When a Ga atom (bonded to 5 O; to 4 O without the defect; 2.41 Å from the defect) at interstitial H (charge -1; as a hydroxyl; nearest metals Ga at 2.4 Å, Zn at 2.5 Å, Zn at 3.1 Å, Ga at 3.1 Å and Zn at 3.2 Å) in a-Ga-Zn-O (cation ratio Ga:Zn = 2:1) is calculated with LAK on r2SCAN geometries (remark: such values missed their lab check; a learned potential made the glass; it may ionize in a larger cell; metals trap two of the electrons), the ⁷¹Ga quadrupolar coupling constant C_Q is 14.4 MHz.

We ran LAK on r2SCAN geometries on a Ga atom (bonded to 4 O; 2.41 Å from the defect) at interstitial H (charge -1; as a hydroxyl; nearest metals Ga at 2.3 Å, Ga at 2.4 Å, In at 2.5 Å, Ga at 2.6 Å and In at 2.9 Å) in In-Ga-Zn oxide (amorphous, 1:2:1 metal atomic ratio) (remark: such values missed their lab check; a learned potential made the glass; metals trap two of the electrons, and in HSE06 such forms are almost never as stable as charge +1; includes a lasting rearrangement of the glass) and found that its ⁷¹Ga quadrupolar coupling constant C_Q is -15.8 MHz.

When a Ga atom (bonded to 5 O at 1.87 to 2.20 Å) in In-Ga-Zn oxide (amorphous, 1:4:1 metal atomic ratio) (melt-quench model no. 8, without defects) is calculated with r2SCAN (remark: such values missed their lab check; a learned potential made the glass), the ⁷¹Ga quadrupolar coupling constant C_Q is 22.2 MHz and the asymmetry parameter of the nuclear quadrupole interaction is 0.81.

We ran r2SCAN on a Ga atom (bonded to 5 O at 1.91 to 2.00 Å) in amorphous In-Ga oxide (In:Ga = 1:2) (defect-free, quenched sample 6) (remark: such values missed their lab check; a learned potential made the glass) and found that its ⁷¹Ga quadrupolar coupling constant C_Q is -16.4 MHz and its asymmetry parameter of the nuclear quadrupole interaction is 0.47.

We ran r2SCAN on a Ga atom (bonded to 4 O at 1.81 to 1.90 Å) in amorphous Ga2O3 (defect-free, quenched sample 5) (remark: such values missed their lab check; a learned potential made the glass) and found that its ⁷¹Ga quadrupolar coupling constant C_Q is -24.8 MHz and its asymmetry parameter of the nuclear quadrupole interaction is 0.59.

We ran HSE06 on r2SCAN geometries on a Ga atom (bonded to 4 O; 3.15 Å from the defect) at an O vacancy holding one H (charge +1; as H on metal; the missing O was bonded to 4 Ga; nearest metals Ga at 1.9 Å, Ga at 2.1 Å, Ga at 2.5 Å, Ga at 2.7 Å and Ga at 3.0 Å) in amorphous In-Ga oxide (In:Ga = 1:5) (remark: such values missed their lab check; a learned potential made the glass; the structure isn't a minimum in HSE06; includes a lasting rearrangement of the glass) and found that its ⁷¹Ga quadrupolar coupling constant C_Q is -21.5 MHz.

When a Ga atom (bonded to 4 O; 3.96 Å from the defect) at an O vacancy holding one H (charge +1; as H on metal; the missing O was bonded to 3 Ga; nearest metals Ga at 1.8 Å, Ga at 2.3 Å, Ga at 3.1 Å, Zn at 3.1 Å and Ga at 3.5 Å) in a-Ga-Zn-O (cation ratio Ga:Zn = 5:1) is calculated with LAK on r2SCAN geometries (remark: such values missed their lab check; a learned potential made the glass; the sign means little, as η is near 1), the ⁷¹Ga quadrupolar coupling constant C_Q is 19.4 MHz.

We ran r2SCAN on a Ga atom (bonded to 4 O; to 5 O without the defect; 2.20 Å from the defect) at an O vacancy holding one H (charge -1; as H on metal; the missing O was bonded to 1 In, 2 Ga and 1 Zn; nearest metals Ga at 1.8 Å, Ga at 2.2 Å, In at 2.5 Å, Ga at 3.0 Å and Zn at 3.2 Å) in In-Ga-Zn oxide (amorphous, 3:2:1 metal atomic ratio) (remark: such values missed their lab check; a learned potential made the glass; it may ionize in a larger cell; metals trap two of the electrons, and in HSE06 such forms are almost never as stable as charge +1; includes a lasting rearrangement of the glass) and found that its ⁷¹Ga quadrupolar coupling constant C_Q is 24.9 MHz and its asymmetry parameter of the nuclear quadrupole interaction is 0.68.

We ran LAK on r2SCAN geometries on a Ga atom (bonded to 4 O; 3.21 Å from the defect) at an O vacancy with one H 2.1 Å away (charge -1; as H on metal; the missing O was bonded to 1 Ga and 2 Zn; the metals nearest to the vacant site are Ga at 1.4 Å, Zn at 1.7 Å, Zn at 1.7 Å, Zn at 2.9 Å and Ga at 3.2 Å) in a-Ga-Zn-O (cation ratio Ga:Zn = 1:5) (remark: such values missed their lab check; a learned potential made the glass; metals trap two of the electrons, and in HSE06 such forms are almost never as stable as charge +1) and found that its ⁷¹Ga quadrupolar coupling constant C_Q is 12.4 MHz.

When a Ga atom (bonded to 4 O at 1.84 to 1.91 Å) in In-Ga-Zn oxide (amorphous, 2:3:1 metal atomic ratio) (melt-quench model no. 4, without defects) is calculated with HSE06 on r2SCAN geometries (remark: such values missed their lab check; a learned potential made the glass), the ⁷¹Ga quadrupolar coupling constant C_Q is 12.6 MHz.